DFT results

Zr₃Ir (#123), element: Ir / r²SCAN / surface energy of the lowest termination of the easiest face: 1.56 J/m² / share of Ir in the easiest face as seen from above: 20 %
CaBi₄O₉ (#13) / the study of doping limits (r2SCAN, against HSE06's band edges) / p-type doping limit above the valence-band top: 1.04 eV
Y₈Bi₇Te₉ (#115) / r2SCAN+rVV10 / magnetic moment: 0.00 μB per atom
CdZnF₄ (#88), (101) surface / r²SCAN (remark: perhaps lowered by a distortion) / surface energy: 0.64 J/m²
elpasolite Cs2NaScF6 (Fm-3m) / r²SCAN / electronic permittivity by r2SCAN: 2.29
CmBO₃ (#167) / r²SCAN / shear modulus: 46 GPa / Young's modulus: 123 GPa
La₃AgSb₂Te₂ (#24) / r2SCAN+rVV10 / magnetic moment: 0.00 μB per atom
NaDyTi2O6 (Pmn21), (010) surface / r²SCAN (remark: 4f levels left out) / ionization energy: 6.96 eV